Relaxed structures from a DFT study of an O vacancy near the interface of amorphous ZrO2 on amorphous Al2O3

They can include metastable forms and reference structures, such as a clean host or a free molecule. Learned potentials proposed many of the starting structures, and made any amorphous part.

A reaction's end (Al52H2O157Zr40), relaxed in r2SCAN:
251
Lattice="11 0 0 0 11 0 0 0 23.5601" pbc="T T T"
O 0.7 4.502 0.13
Zr 0.016 6.55 0.149
Al 3.274 7.125 0.07
Zr 4.62 2.251 0.418
Zr 1.108 9.454 0.377
O 9.605 3.083 0.508
O 3.717 5.399 0.539
O 7.08 7.248 0.497
O 2.306 0.139 0.571
Zr 8.122 1.78 0.817
Zr 4.476 9.975 1.031
O 10.096 8.276 1.052
Zr 8.036 8.903 1.075
O 1.667 7.537 1.252
O 4.373 7.762 1.403
O 8.591 10.927 1.422
O 7.433 4.976 1.583
O 0.846 1.929 1.661
O 6.304 9.807 1.76
Zr 5.342 5.779 1.867
O 4.332 1.069 1.986
O 4.997 3.663 1.993
O 10.217 5.853 2.108
Zr 10.996 3.796 2.153
O 0.772 9.783 2.395
O 6.953 1.609 2.582
O 3.339 9.862 2.704
Zr 2.081 0.584 2.764
O 1.612 4.306 3.066
Zr 10.645 8.024 3.061
O 8.493 8.93 3.124
Zr 2.969 7.918 3.234
Zr 8.276 5.327 3.395
O 3.933 6.131 3.365
O 6.644 6.693 3.365
Zr 7.405 10.775 3.449
Zr 5.173 2.38 3.586
O 9.482 3.581 3.565
O 1.259 7.029 3.893
O 3.291 1.585 4.117
O 9.059 0.71 4.219
O 6.934 3.913 4.217
O 9.384 6.939 4.395
O 0.977 0.727 4.47
O 6.051 9.561 4.467
Zr 2.64 5.002 4.605
O 4.389 3.909 4.689
Zr 7.449 7.936 4.878
Zr 8.349 2.491 5.027
O 10.914 8.943 4.966
O 6.475 1.428 5.131
O 3.423 8.384 5.145
Zr 10.408 10.812 5.532
O 1.797 3.398 5.642
O 7.503 5.97 5.708
O 8.483 9.625 5.664
Zr 2.332 1.407 5.977
Zr 5.801 4.751 5.984
Zr 10.868 7.144 6.09
O 1.569 5.921 6.17
Zr 4.759 9.437 6.152
O 4.146 0.409 6.283
O 10.041 1.967 6.284
O 10.163 5.164 6.293
O 4.135 5.912 6.441
O 7.697 3.445 6.718
O 6.487 8.304 6.668
O 1.298 10.858 6.788
O 4.845 3.254 7.188
Zr 0.714 4.118 7.21
Zr 5.745 1.413 7.421
Zr 8.469 5.236 7.549
O 1.081 8.086 7.47
O 7.78 0.802 7.616
Zr 7.805 9.689 7.587
O 9.922 10.454 7.587
Zr 2.86 6.898 7.685
O 9.36 7.315 7.662
O 1.567 2.332 7.919
O 5.815 10.358 7.937
O 6.404 5.296 7.973
O 3.744 8.742 7.975
Zr 9.538 1.62 8.255
O 9.985 3.74 8.439
O 1.525 5.443 8.55
Zr 0.742 9.872 8.47
O 3.96 0.999 8.873
Zr 5.088 4.218 9.04
O 6.154 2.394 9.213
O 4.079 6.065 9.422
O 10.991 0.748 9.524
O 8.393 9.299 9.506
Zr 4.304 10.054 9.548
O 8.573 5.587 9.585
Zr 2.245 1.781 9.786
O 3.202 3.653 9.822
O 2.185 10.426 9.845
Zr 9.46 7.447 9.923
O 8.9 2.178 10.126
O 0.05 8.721 10.065
O 5.791 8.495 10.17
O 2.275 7.409 10.312
Zr 2.083 5.344 10.503
O 0.776 3.724 10.647
Zr 9.563 4.056 10.637
O 5.826 10.961 10.694
O 5.681 4.068 11.03
Zr 5.64 1.903 11.123
O 10.64 6.077 11.107
Zr 4.489 7.267 11.082
Zr 7.281 9.622 11.204
Zr 10.175 0.845 11.465
O 3.715 1.598 11.46
O 3.683 9.116 11.466
O 8.431 7.839 11.597
Zr 1.561 8.959 11.588
O 1.278 1.443 11.746
O 8.2 0.357 11.948
O 8.206 4.464 12.208
O 3.254 5.898 12.212
O 10.14 2.727 12.272
O 6.148 6.543 12.253
O 10.931 10.11 12.315
Al 0.847 3.174 12.372
Al 6.471 4.794 12.399
Al 2.73 1.222 12.912
Al 10.781 6.288 12.886
O 6.471 2.16 12.964
H 4.133 4.16 12.953
O 1.149 7.46 13.036
Al 7.555 7.335 13.13
O 0.687 4.789 13.213
O 6.969 9.091 13.179
H 4.492 3.583 13.258
O 2.108 10.477 13.389
Al 8.116 1.381 13.521
O 2.153 2.862 13.56
O 9.119 6.342 13.702
Al 2.779 6.597 13.811
O 4.235 0.665 13.855
O 9.816 0.774 13.864
Al 8.339 4.593 14.149
O 3.557 8.195 14.149
Al 0.311 10.688 14.073
Al 5.626 1.532 14.448
Al 3.572 10.015 14.424
O 8.624 2.861 14.484
O 4.48 5.902 14.641
O 7.047 0.476 14.703
Al 6.869 9.718 14.835
Al 1.541 4.062 14.852
O 6.798 7.295 14.923
O 0.838 1.179 15.113
Al 10.216 2.136 15.108
Al 5.638 4.697 15.16
O 2.011 5.801 15.246
Al 4.931 7.561 15.195
O 5.198 9.499 15.424
O 10.802 9.636 15.395
O 5.318 2.925 15.486
O 10.847 3.828 15.502
O 8.225 9.186 15.833
O 3.008 10.729 15.95
O 8.427 5.221 15.974
Al 8.213 7.323 16.099
Al 2.187 1.3 16.236
O 2.409 3.156 16.168
O 9.988 7.082 16.39
O 9.617 1.222 16.505
Al 9.324 10.421 16.543
Al 10.25 5.186 16.605
Al 0.065 8.458 16.685
O 4.337 7.395 16.863
O 5.886 4.899 17.04
Al 2.275 6.243 16.988
Al 4.356 10.322 17.136
O 5.238 0.818 17.175
Al 5.503 2.49 17.25
O 1.638 7.917 17.325
O 7.251 2.852 17.546
Al 7.651 4.653 17.513
O 0.725 5.499 17.527
O 7.369 7.19 17.688
Al 8.497 1.651 17.76
O 10.351 9.697 17.817
O 8.019 10.97 17.824
O 2.468 1.522 17.944
Al 2.541 3.367 17.956
Al 5.628 7.668 18.01
O 9.582 4.368 18.103
O 3.194 5.178 18.076
O 5.573 9.41 18.189
O 3.013 10.069 18.395
O 4.406 3.162 18.561
Al 4.912 4.996 18.6
Al 2.156 8.655 18.858
Al 6.949 10.2 18.941
O 1.16 3.535 19.125
Al 0.149 5.041 19.206
O 9.123 2.053 19.33
O 7.617 5.113 19.252
O 5.325 6.599 19.355
Al 10.692 10.368 19.425
Al 2.673 0.493 19.452
Al 8.01 6.938 19.464
O 9.742 6.841 19.654
O 7.674 8.81 19.739
O 0.848 0.624 19.755
Al 8.81 3.834 19.776
O 0.696 8.979 19.826
O 1.131 6.231 20.149
O 3.057 7.91 20.151
O 6.688 0.421 20.269
Al 0.985 2.304 20.386
O 5.338 4.432 20.429
O 2.74 1.996 20.467
Al 3.971 3.211 20.556
Al 0.018 7.544 20.587
O 9.435 10.773 20.569
Al 8.251 1.278 20.721
O 10.254 4.236 20.733
O 3.736 10.626 20.766
Al 2.693 6.3 20.99
O 7.832 3.045 21.065
Al 5.698 6.069 21.172
O 7.265 6.919 21.198
O 2.976 4.517 21.334
Al 5.261 0.281 21.444
Al 7.233 8.653 21.445
Al 3.952 8.869 21.381
O 5.054 2.218 21.581
O 5.653 9.352 21.703
Al 6.361 3.455 21.842
O 4.31 6.945 21.934
O 0.421 2.398 22.091
O 0.046 8.062 22.292
Al 9.504 10.612 22.322
O 8.436 0.993 22.489
Al 10.319 3.842 22.543
O 6.332 5.057 22.606
O 1.932 6.342 22.64
O 8.39 9.276 22.61
O 9.385 5.49 22.937
O 3.092 8.918 23.033
Al 2.466 4.537 23.1
O 0.037 10.948 23.076
O 5.091 0.351 23.222
O 2.735 2.765 23.429
Al 1.247 1.521 23.486
O 6.568 2.692 23.5
Al 7.715 5.701 23.505

A reaction's end (Al52H2O157Zr40), relaxed in r2SCAN:
251
Lattice="11 0 0 0 11 0 0 0 23.5601" pbc="T T T"
O 0.703 4.502 0.129
Zr 0.021 6.549 0.149
Al 3.28 7.126 0.058
Zr 4.62 2.259 0.413
Zr 1.107 9.453 0.371
O 9.607 3.088 0.505
O 3.723 5.4 0.53
O 7.085 7.232 0.524
O 2.306 0.138 0.57
Zr 8.121 1.79 0.812
Zr 4.471 9.978 1.018
O 10.097 8.273 1.055
Zr 8.04 8.895 1.064
O 1.672 7.537 1.245
O 4.374 7.765 1.392
O 8.582 10.932 1.426
O 7.44 4.959 1.594
O 0.844 1.925 1.661
O 6.301 9.8 1.745
Zr 5.345 5.782 1.865
O 4.334 1.078 1.985
O 5 3.669 1.987
O 10.22 5.848 2.112
Zr 10.992 3.793 2.152
O 0.781 9.773 2.396
O 6.956 1.621 2.583
O 3.348 9.868 2.698
Zr 2.079 0.581 2.764
O 1.609 4.296 3.067
Zr 10.651 8.013 3.065
O 8.488 8.928 3.122
Zr 2.966 7.919 3.213
Zr 8.275 5.317 3.406
O 3.929 6.136 3.354
O 6.639 6.677 3.374
Zr 7.393 10.777 3.412
Zr 5.163 2.391 3.584
O 9.48 3.564 3.568
O 1.27 7.007 3.874
O 3.281 1.594 4.116
O 6.934 3.906 4.226
O 9.03 0.673 4.264
O 9.387 6.933 4.399
O 0.969 0.719 4.475
O 6.074 9.574 4.478
Zr 2.622 5.02 4.601
O 4.38 3.931 4.667
Zr 7.451 7.933 4.881
Zr 8.345 2.479 5.036
O 10.941 8.93 4.965
O 6.452 1.441 5.137
O 3.425 8.38 5.125
Zr 10.413 10.788 5.549
O 1.799 3.407 5.648
O 7.506 5.963 5.714
O 8.535 9.539 5.712
Zr 2.322 1.408 5.975
Zr 5.789 4.761 5.968
Zr 10.841 7.137 6.107
Zr 4.75 9.422 6.147
O 1.544 5.928 6.177
O 4.132 0.39 6.267
O 10.047 1.972 6.3
O 10.143 5.149 6.3
O 4.112 5.904 6.454
O 7.701 3.427 6.727
O 6.474 8.291 6.667
O 1.293 10.852 6.797
O 4.832 3.236 7.143
Zr 0.698 4.112 7.212
Zr 5.741 1.398 7.372
O 1.062 8.088 7.479
O 7.78 0.786 7.586
Zr 8.454 5.216 7.567
Zr 7.796 9.673 7.596
O 9.921 10.46 7.608
Zr 2.834 6.895 7.704
O 9.361 7.277 7.696
O 1.554 2.326 7.913
O 5.807 10.352 7.929
O 6.389 5.283 7.959
O 3.734 8.737 7.973
Zr 9.518 1.625 8.258
O 9.968 3.742 8.467
Zr 0.732 9.868 8.479
O 1.501 5.439 8.555
O 3.936 0.979 8.857
Zr 5.053 4.196 8.994
O 6.138 2.366 9.161
O 4.072 6.047 9.421
O 10.986 0.765 9.533
O 8.391 9.277 9.507
Zr 4.303 10.041 9.541
O 8.535 5.568 9.617
Zr 2.239 1.771 9.772
O 3.172 3.647 9.797
Zr 9.453 7.43 9.93
O 2.176 10.419 9.858
O 8.873 2.183 10.149
O 0.038 8.718 10.077
O 5.798 8.473 10.175
O 2.271 7.404 10.279
Zr 2.083 5.334 10.505
O 0.745 3.741 10.654
Zr 9.514 4.053 10.671
O 5.839 10.95 10.674
O 5.684 4.04 10.941
Zr 5.652 1.896 11.079
O 10.613 6.079 11.123
Zr 4.494 7.241 11.082
Zr 7.282 9.609 11.206
O 3.726 1.613 11.431
Zr 10.193 0.845 11.473
O 3.688 9.098 11.455
O 8.404 7.813 11.599
Zr 1.573 8.958 11.576
O 1.285 1.463 11.757
O 8.243 0.315 11.957
O 3.244 5.921 12.209
O 10.132 2.744 12.297
O 8.088 4.448 12.325
O 6.117 6.477 12.319
O 10.96 10.122 12.317
Al 0.855 3.186 12.372
Al 6.303 4.698 12.426
Al 2.758 1.248 12.897
O 6.539 2.137 12.911
Al 10.805 6.311 12.888
O 1.163 7.478 13.032
Al 7.532 7.307 13.123
O 0.682 4.798 13.215
O 6.947 9.078 13.168
H 5.111 4.06 13.419
O 2.131 10.504 13.404
Al 8.149 1.367 13.52
O 2.209 2.908 13.538
O 9.155 6.338 13.707
O 4.284 0.651 13.782
Al 2.799 6.62 13.815
O 9.843 0.776 13.874
Al 0.346 10.701 14.075
Al 8.517 4.591 14.162
O 3.576 8.226 14.155
Al 5.657 1.537 14.358
H 6.84 4.855 14.362
Al 3.607 10.042 14.42
O 8.63 2.848 14.513
O 7.054 0.47 14.692
O 4.435 5.941 14.682
Al 1.546 4.098 14.835
Al 6.884 9.704 14.829
O 6.812 7.319 14.918
O 0.868 1.214 15.103
Al 10.235 2.139 15.119
Al 5.36 4.559 15.167
O 1.994 5.834 15.241
Al 4.941 7.579 15.211
O 10.838 9.655 15.402
O 10.844 3.852 15.485
O 5.22 9.511 15.452
O 5.302 2.787 15.553
O 8.25 9.194 15.826
O 3.106 10.83 15.941
O 8.478 5.226 15.986
Al 8.226 7.33 16.095
Al 2.211 1.351 16.226
O 2.429 3.205 16.157
O 10 7.099 16.403
O 9.656 1.228 16.52
Al 10.269 5.207 16.632
Al 9.338 10.429 16.551
Al 0.077 8.471 16.689
O 4.305 7.388 16.868
O 5.836 4.86 17.002
Al 2.307 6.27 16.984
Al 4.365 10.327 17.18
Al 5.532 2.426 17.332
O 1.643 7.931 17.331
O 5.312 0.753 17.49
O 7.273 2.859 17.546
Al 7.613 4.668 17.471
O 0.758 5.507 17.529
O 7.348 7.171 17.664
Al 8.525 1.66 17.764
O 10.361 9.702 17.821
O 8.032 10.982 17.812
O 2.481 1.557 17.933
Al 2.543 3.399 17.958
Al 5.609 7.641 18.008
O 9.629 4.38 18.129
O 3.205 5.183 18.077
O 5.541 9.361 18.206
O 2.978 10.084 18.377
O 4.41 3.165 18.585
Al 4.918 4.98 18.607
Al 2.145 8.665 18.867
Al 6.892 10.249 18.897
O 1.176 3.543 19.137
Al 0.161 5.037 19.205
O 7.61 5.118 19.213
O 9.139 2.06 19.334
Al 2.679 0.51 19.439
O 5.318 6.58 19.353
Al 7.999 6.96 19.444
Al 10.694 10.377 19.427
O 0.852 0.635 19.737
O 9.725 6.874 19.657
O 7.65 8.846 19.696
Al 8.815 3.849 19.761
O 0.695 8.989 19.842
O 1.123 6.243 20.15
O 3.061 7.915 20.144
O 6.694 0.429 20.278
Al 0.988 2.305 20.388
O 5.347 4.432 20.445
O 2.741 1.994 20.476
Al 3.972 3.212 20.562
Al 0.007 7.553 20.591
O 9.443 10.783 20.574
Al 8.255 1.286 20.719
O 10.254 4.247 20.737
O 3.743 10.63 20.747
Al 2.691 6.305 20.984
O 7.834 3.056 21.053
Al 5.704 6.078 21.174
O 7.257 6.947 21.171
O 2.975 4.522 21.328
Al 5.263 0.29 21.439
Al 7.234 8.686 21.403
Al 3.955 8.877 21.372
O 5.055 2.224 21.587
O 5.651 9.362 21.708
Al 6.365 3.466 21.836
O 4.311 6.95 21.929
O 0.42 2.398 22.091
O 0.048 8.066 22.3
Al 9.502 10.618 22.323
O 8.438 1.003 22.49
Al 10.321 3.846 22.539
O 6.352 5.07 22.604
O 1.933 6.343 22.635
O 8.384 9.28 22.6
O 9.389 5.495 22.941
O 3.091 8.923 23.024
Al 2.466 4.54 23.095
O 0.034 10.95 23.083
O 5.088 0.359 23.22
O 2.734 2.768 23.427
Al 1.247 1.522 23.486
O 6.571 2.704 23.497
Al 7.726 5.69 23.525

A reaction's end (Al52H2O157Zr40), relaxed in HSE06:
251
Lattice="11 0 0 0 11 0 0 0 23.5601" pbc="T T T"
Al 3.278 7.128 0.081
O 0.703 4.504 0.151
Zr 0.019 6.548 0.164
Zr 4.62 2.236 0.427
Zr 1.101 9.458 0.392
O 9.606 3.074 0.52
O 7.123 7.265 0.47
O 2.289 0.143 0.586
O 3.728 5.405 0.551
Zr 8.117 1.788 0.808
Zr 4.469 9.975 1.041
O 10.096 8.268 1.064
Zr 8.049 8.9 1.061
O 1.659 7.55 1.253
O 4.369 7.751 1.426
O 8.562 10.94 1.421
O 7.41 4.995 1.591
O 0.853 1.942 1.681
O 6.301 9.791 1.736
Zr 5.322 5.757 1.9
O 4.342 1.057 1.992
O 4.985 3.651 2.006
O 10.221 5.845 2.109
Zr 10.992 3.809 2.17
O 0.75 9.798 2.385
O 6.953 1.622 2.586
O 3.313 9.851 2.687
Zr 2.064 0.575 2.767
O 1.58 4.311 3.117
Zr 10.646 8.037 3.073
O 8.486 8.941 3.115
Zr 2.978 7.909 3.235
Zr 8.267 5.337 3.396
O 3.921 6.114 3.376
O 6.648 6.694 3.373
Zr 7.402 10.778 3.392
Zr 5.162 2.374 3.6
O 9.465 3.585 3.559
O 1.263 7.065 3.888
O 3.278 1.574 4.115
O 9.013 0.683 4.247
O 6.94 3.934 4.219
O 9.387 6.945 4.386
O 0.967 0.71 4.472
O 6.092 9.604 4.477
Zr 2.658 4.98 4.626
O 4.402 3.902 4.703
Zr 7.463 7.952 4.877
Zr 8.332 2.489 5.017
O 10.918 8.944 4.966
O 3.479 8.395 5.116
O 6.441 1.488 5.153
Zr 10.391 10.806 5.542
O 1.819 3.392 5.672
O 7.513 5.991 5.715
O 8.529 9.567 5.706
Zr 2.312 1.392 5.967
Zr 5.83 4.747 5.992
Zr 10.891 7.151 6.094
O 1.596 5.93 6.164
Zr 4.775 9.449 6.151
O 4.125 0.411 6.303
O 10.015 1.932 6.275
O 10.209 5.173 6.302
O 4.153 5.899 6.456
O 7.741 3.478 6.689
O 6.492 8.33 6.652
O 1.266 10.864 6.789
O 4.888 3.267 7.199
Zr 0.742 4.126 7.227
Zr 5.729 1.413 7.437
Zr 8.506 5.245 7.531
O 1.109 8.093 7.458
O 7.769 0.813 7.625
Zr 7.801 9.711 7.586
O 9.911 10.466 7.599
Zr 2.882 6.897 7.675
O 9.416 7.282 7.672
O 1.578 2.323 7.925
O 5.811 10.362 7.931
O 6.438 5.286 7.968
O 3.772 8.73 7.961
Zr 9.545 1.617 8.249
O 10.017 3.731 8.426
O 1.568 5.444 8.54
Zr 0.73 9.873 8.468
O 3.983 0.994 8.901
Zr 5.125 4.228 9.039
O 6.154 2.395 9.216
O 4.101 6.058 9.44
O 10.987 0.735 9.52
O 8.365 9.256 9.483
Zr 4.312 10.041 9.543
O 8.6 5.575 9.563
Zr 2.268 1.778 9.78
O 3.235 3.639 9.799
O 2.19 10.416 9.81
Zr 9.462 7.434 9.921
O 8.934 2.187 10.114
O 0.055 8.707 10.053
O 5.773 8.503 10.185
O 2.292 7.39 10.317
Zr 2.143 5.329 10.48
Zr 9.583 4.062 10.63
O 0.81 3.756 10.652
O 5.829 10.956 10.697
O 5.686 4.054 11.028
Zr 5.618 1.896 11.109
O 10.611 6.076 11.112
Zr 4.481 7.275 11.093
Zr 7.285 9.616 11.195
O 3.663 9.114 11.449
Zr 10.193 0.858 11.458
O 3.708 1.6 11.464
O 8.425 7.841 11.583
Zr 1.557 8.946 11.575
O 1.287 1.455 11.725
O 8.228 0.338 11.923
O 10.157 2.739 12.245
O 8.216 4.464 12.189
O 3.258 5.897 12.21
O 6.146 6.538 12.24
O 10.953 10.122 12.297
Al 0.858 3.186 12.368
Al 6.483 4.792 12.383
Al 2.724 1.223 12.914
O 6.47 2.134 12.935
Al 10.782 6.281 12.881
H 4.15 4.174 12.966
O 1.148 7.459 13.019
Al 7.555 7.329 13.117
O 0.685 4.789 13.228
O 6.973 9.086 13.16
H 4.495 3.587 13.271
O 2.109 10.482 13.393
Al 8.117 1.369 13.497
O 2.143 2.857 13.565
O 9.117 6.337 13.696
O 9.828 0.785 13.836
Al 2.779 6.593 13.812
O 4.229 0.67 13.857
Al 8.346 4.591 14.133
O 3.554 8.195 14.145
Al 0.313 10.69 14.068
Al 5.632 1.526 14.432
Al 3.571 10.019 14.428
O 8.624 2.856 14.454
O 4.483 5.907 14.637
O 7.05 0.464 14.678
Al 6.868 9.704 14.82
Al 1.526 4.058 14.857
O 6.801 7.305 14.913
O 0.827 1.175 15.123
Al 10.207 2.133 15.098
Al 5.64 4.699 15.148
O 2.009 5.797 15.248
Al 4.928 7.565 15.192
O 5.196 9.502 15.408
O 10.793 9.638 15.39
O 5.33 2.923 15.467
O 10.833 3.825 15.506
O 8.219 9.187 15.832
O 8.421 5.217 15.972
O 3.01 10.733 15.953
Al 8.209 7.324 16.095
Al 2.18 1.3 16.237
O 2.396 3.152 16.172
O 9.98 7.084 16.39
O 9.588 1.22 16.486
Al 9.316 10.421 16.541
Al 10.235 5.183 16.61
Al 0.056 8.463 16.684
O 4.352 7.402 16.859
O 5.877 4.889 17.032
Al 2.248 6.235 16.99
Al 4.355 10.333 17.14
O 5.232 0.829 17.172
Al 5.498 2.503 17.237
O 1.627 7.914 17.331
O 7.245 2.856 17.541
Al 7.641 4.655 17.513
O 0.706 5.498 17.534
O 7.368 7.184 17.687
Al 8.482 1.65 17.754
O 10.355 9.711 17.812
O 8.017 10.968 17.829
O 2.457 1.519 17.945
Al 2.535 3.363 17.96
Al 5.632 7.672 18.008
O 9.573 4.369 18.11
O 3.18 5.179 18.067
O 5.574 9.415 18.184
O 3.007 10.067 18.399
O 4.398 3.17 18.551
Al 4.897 5 18.589
Al 2.146 8.654 18.866
Al 6.947 10.2 18.945
O 1.157 3.538 19.133
Al 0.138 5.039 19.216
O 9.106 2.052 19.323
O 7.608 5.11 19.251
O 5.314 6.597 19.347
Al 10.689 10.374 19.425
Al 2.666 0.494 19.453
Al 8.007 6.934 19.465
O 9.738 6.828 19.671
O 7.672 8.81 19.736
O 0.846 0.626 19.767
Al 8.8 3.829 19.775
O 0.678 8.974 19.826
O 1.124 6.224 20.165
O 3.036 7.915 20.17
O 6.681 0.415 20.276
Al 0.988 2.309 20.396
O 5.323 4.434 20.428
O 2.742 2 20.46
Al 3.965 3.219 20.564
Al 0.013 7.538 20.599
O 9.432 10.782 20.568
Al 8.24 1.279 20.716
O 10.245 4.214 20.741
O 3.727 10.626 20.769
Al 2.686 6.301 21.009
O 7.813 3.037 21.055
Al 5.695 6.069 21.165
O 7.253 6.927 21.185
Al 5.25 0.276 21.446
O 2.971 4.519 21.351
Al 7.229 8.657 21.441
Al 3.946 8.871 21.39
O 5.043 2.223 21.592
O 5.648 9.354 21.696
Al 6.354 3.455 21.842
O 4.305 6.945 21.935
O 0.437 2.402 22.107
O 0.046 8.043 22.306
Al 9.503 10.625 22.318
O 8.442 1.009 22.489
Al 10.324 3.841 22.558
O 6.348 5.058 22.592
O 8.384 9.294 22.606
O 1.933 6.338 22.661
O 9.394 5.483 22.954
Al 2.471 4.54 23.116
O 3.103 8.923 23.053
O 0.031 10.936 23.085
O 5.062 0.345 23.224
O 2.748 2.77 23.45
Al 1.249 1.534 23.508
O 6.557 2.686 23.505
Al 7.718 5.699 23.51
